Q: What does HSE06 ΔSCF on r2SCAN+rVV10 geometries give for a Mn atom (bonded to 5 C and Mn; one of 2 alike) of gaseous dimanganese decacarbonyl (Mn2(CO)10) (isolated molecule) (remark: its lab check passed, but lacked some of these elements; less sure for a transition metal in a compound)?
A: The core-level Mn 2p3/2 binding-energy shift (relative to Mn bonded to 8 C in gaseous Mn(MeCp)(CO)3) is 0.71 eV.